Simulation summary

the gas-phase reaction Sc(OSiMe3)3 → Sc(OSiMe3)2 + OSiMe3 by a collision-limit estimate on CCSD(T)//PBE0-D3(BJ) (remark: not checked against measurements) → log10 of the upper-bound first-order rate constant (s⁻¹) in the high-pressure limit at 200 °C -44.9, log10 of the upper-bound first-order rate constant (s⁻¹) in the high-pressure limit at 300 °C -33.8, log10 of the upper-bound first-order rate constant (s⁻¹) in the high-pressure limit at 400 °C -26.1
polar orthorhombic Hf0.5Zr0.5O2 (space group 29) with a cation-site Ge fraction of 6.25%, epitaxial constraint: polar phase (001), biaxial strain +2%, orientation of lowest energy for this phase, 1 SQS, Hf15Zr15Ge2O64 by PBEsol (remark: not checked against measurements) → shortest edge length of the pseudo-cubic unit cell 4.961 Å, bpc (apc ≤ bpc ≤ cpc) 5.115 Å, length of the longest pseudocubic cell edge 5.372 Å
transition state 1 in the aqueous-phase Hf–O scission of the HfO2 model cluster Hf(OH)3-OHf(OH)3 by HF, 3 further explicit waters, etchant at 1 mol/L, a path on which the metal first binds the new group; at this point: Hf-F forms by B3LYP-D4/C-PCM → Hf–O(leaving group) distance 2.133 Å, abs(ν_imag) 82 cm⁻¹, r(Hf–F, forming) 2.968 Å, attack angle relative to the bond to the leaving group 73 degrees
H2O on clean monoclinic HfO2(001), coverage 0.95 per nm², reacted: split into OH (on Hf) and H (on O), 1 O-H bond opened by rev-vdW-DF2//r²SCAN+rVV10 (remark: the surface is metastable, as it has a lower form; other products may be lower) → energy of reactive adsorption from the gas phase, negative for exothermic adsorption -2.19 eV
zinc-blende GeSi in F-43m, Re on Ge's site, ordered model, charge -1 by r²SCAN → Re displacement from the ideal lattice site 0.00 Å
dried non-crystalline SiO2 with strained, surface-exposed Si and free OH at an areal density of 1.4 nm⁻², C atom (bonded to 2 H, C and S) of intact adsorbed HexSH, adsorption density 0.69 nm⁻² by r²SCAN+rVV10 (remark: one small patch, and a learned potential made the glass; the surface is metastable, as it has a lower form) → d_C-H 1.09 Å, C–C bond length 1.52 Å, d_C-S 1.83 Å, Δz above the uppermost heavy atom of the adsorbate-free surface 0.7 Å
gas-phase dissociative ionization e⁻ + ZnMe2(NHMe2) → ZnMe(NHMe2) + CH3⁺ + 2 e⁻ by PBE0-D3(BJ)//ωB97X-D3(BJ) (remark: not checked against measurements) → 0 K thermochemical limit for the reaction 13.05 eV
amorphous InGaZnO4 of low density (5.53 g/cm³), Ga atom (neighbours O at 1.89, 1.90, 1.92, 1.95 and 1.95 Å; nearest metal Zn at 2.72 Å), defect-free, quenched sample 7 by r²SCAN ΔSCF (remark: not checked against measurements; a learned potential made the glass) → Ga 2p core-level binding energy shift relative to the Ga average in the defect-free film -0.13 eV
In2O3 with an amorphous structure, O atom (bonded to 4 In at 2.13 to 2.50 Å) (the lower in coupling of 2 such), defect-free quenched configuration #1 by r²SCAN (remark: such values missed their lab check; a learned potential made the glass) → NQCC C_Q for ¹⁷O 1.32 MHz, asymmetry parameter of the nuclear quadrupole interaction 0.57
amorphous Al2O3 on amorphous SiO2, Al atom (bonded to 4 O at 1.74 to 1.82 Å; 4.7 Å from the defect's centre; 1.9 Å into the amorphous Al2O3 from the interface) at interstitial H (charge +1; 1.9 Å into the amorphous SiO2 from the interface) in a stack by HSE06 ΔSCF (remark: atoms' shifts narrowly missed their lab check; one small model of the interface; the frozen core made Al's shifts 12% off in test molecules) → EB − ⟨EB⟩ for Al 2p (average taken inside the amorphous Al2O3 without the defect) 0.69 eV
solid Ga2(tmeda)(Me)6, molecular solid, P21/c, 2 f.u. per primitive cell by rev-vdW-DF2 → Ga-C bond length (avg.) 1.999 Å, Ga-N bond length (avg.) 2.195 Å, shortest intermolecular hydrogen–hydrogen contact distance 2.20 Å, min. intermol. C-H dist. 2.78 Å, shortest intermolecular carbon–carbon contact distance 3.73 Å
one added water molecule (whole or as two hydroxyls) in amorphous In-Ga-Zn oxide (In:Ga:Zn = 1:3:2) by DD-PBE0 (remark: a learned potential made the glass; not checked against measurements, and a related check on crystals missed) → standard deviation over sites beside voids of the energy as two hydroxyls less that as the whole molecule 0.44 eV
wurtzite GaN, aluminum interstitial (Al_i), charge state +3, free-carrier scattering neglected, defect concentration 1 × 10²⁰ cm⁻³, directionally averaged by PBEsol (partly with r²SCAN force constants) + T-matrix and Boltzmann transport (remark: the same calculation in r2SCAN missed its lab check on dopants that give free carriers; the defect's scattering is probably a little low) → phonon thermal conductivity at room temperature including only the defect's force-constant perturbation and not its mass 73.6 W/mK
amorphous multicomponent oxide with In, Ga and Zn cations in a mole ratio of 3:1:2, O atom (neighbours Ga at 1.89 Å (which has 4 O), Zn at 1.95 Å (4 O), Ga at 1.95 Å (5 O); 2.87 Å from the defect) at an O vacancy (charge +2; the missing O was bonded to 1 In, 1 Ga and 2 Zn; nearest metals Zn at 2.6 Å, Zn at 2.9 Å, Ga at 3.1 Å, In at 3.1 Å and In at 3.4 Å) by r²SCAN (remark: not checked against measurements; a learned potential made the glass; includes a lasting rearrangement of the glass; without the cell's charged background, about 0.2 eV higher per unit of positive charge; with the core hole its sign may differ) → initial-state chemical shift of the O 1s binding energy from its mean in the defect-free film -0.05 eV, initial-state O 1s core-level shift (CLS) from the same atom's binding energy in the pristine structure -0.66 eV
C in Fd-3m, interstitial W by r²SCAN with HSE06 band edges (remark: a lower state may be missing) → lowest stable defect charge state -1 e
Y:HfO2 (polar Pca2_1, 12.5% cation substitution, dopants clustered on adjacent sites, compensating vacancies on 3.12% of O sites), Hf28Y4O62 supercell, zero stress by HSE06 (remark: not checked against measurements) → average ion-clamped dielectric constant ε∞ 4.29
copper interstitial in amorphous SrTiO3, defect charge +1, EF at mid-gap, mean over cells (lowest-energy site in each) by r²SCAN+rVV10 on r²SCAN geometries (remark: not checked against measurements; a learned potential made the glass) → insertion energy relative to bulk Cu 0.31 eV, dissolution energy with respect to a free Cu atom -3.82 eV
Ta2Si in I4/mcm, chlorine interstitial (Cl_i) by RPBE (remark: not checked against measurements) → formation energy relative to the most stable Cl site in the extreme Ta-rich limit, where a native defect has zero formation energy 3.32 eV, formation energy relative to the most stable Cl site in the extreme Si-rich limit, where a native defect has zero formation energy 2.59 eV, relative formation energy of Cl (most stable site = 0) at chemical potentials midway between the two limits 1.64 eV
amorphous Rh80B20, melt-quenched by PBEsol (remark: a learned potential made the glass) → shortest B–B distance 1.91 Å, shortest B–Rh distance 2.01 Å, shortest Rh–Rh distance 2.42 Å
Ir2Al9 in P21/c, r2SCAN structure, axes a < b < c by HSE06 + Boltzmann transport with a constant mean free path (remark: the same calculation in r2SCAN missed its lab check; a component's sign depends on the scattering that is assumed) → directional mean of the ordinary Hall coefficient for ωcτ ≪ 1 at 295 K (RH < 0 for electrons) 3.07 ×10⁻¹⁰ m³/C
the second transition state in the aqueous cleavage of the Sn-O bond of Sn(OH)3-OGa(OH)2(H2O) (a cluster model of an oxide of In, Ga, Zn or Sn, such as IGZO or ITO) by HF with H3O⁺, 3 further explicit waters, etchant at 1 mol/L, its parts already together, a path on which the metal first binds the new group; at this point: 2 H transfers by B3LYP-D4/C-PCM → Sn–O(leaving group) distance 2.408 Å, abs(ν_imag) 638 cm⁻¹
single-layer In2Se3 (α-In2Se3 prototype), relaxed from a polar start, fourfold metal below and sixfold above by PBEsol in Quantum ESPRESSO on VASP's geometries (remark: not checked against measurements; another form is lower than the polar one) → out-of-plane dipole moment per unit area P_2D (positive upward) -10.82 pC/m
porous low-k organosilicate glass (SiCOH) with two methyl groups per three Si atoms (simulated as Si27C18O45H54), reaction Si-O + HF → Si-F + H-O of one molecule with one Si-O bond, reaction product for one scissile bond of 1.62 Å, chosen for a low-energy TS, Si under attack linked to 3 O and 1 C, leaving-group O linked to 2 Si at 136° to that bond by r²SCAN+rVV10 (remark: the glass is a bond-switching model) → atoms-in-molecules (AIM) charge on the Si undergoing attack 3.15 e, atoms-in-molecules (AIM) net charge of the leaving oxygen -1.48 e, AIM charge on the fluorine atom from the reactant molecule -0.86 e, transferred-H Bader charge 0.66 e
MoF6 adsorbed on hydroxylated rutile SnO2(110), with 4.7 terminal OH and 4.7 bridging OH per nm², coverage 0.78 per nm², intact by r²SCAN+rVV10 → d_min(Mo_ads-O_surf) 2.06 Å, shortest H-bond distance r(H···F), surface O-H donor 1.75 Å, maximum adsorption-induced Mo–F bond length change 0.115 Å